Task: estimate the rev-vdW-DF2 result for the band of the bend of SiH bonded to four Si (2 modes per cell) at the reacting site after the step SnH4(g) → SnH3* + H* (at an adatom and the nearest rest atom (bare Si and bare Si)) on clean Si(111)-2×2 with adatoms (in-plane cell area of 1.5 nm²) (remark: not checked against measurements; the product may have lower forms).
Answer: out-of-plane IR intensity per cell 0.0 km/mol

Task: estimate the r2SCAN+rVV10 result for the band of the rock of SiH2 bonded to I and O (mixed with the skeletal bend at SiH2 bonded to I and O; twist of SiH2 bonded to I and O; one mode per cell) at the reacting site after the step O-H* + SiH2I2 → O-SiH2I* + HI on amorphous SiO2 with 4.1 OH per nm² (1.5 nm² cell) (remark: not checked against measurements; one small patch, and a learned potential made the glass; the product may have lower forms).
Answer: out-of-plane IR intensity per cell 3.7 km/mol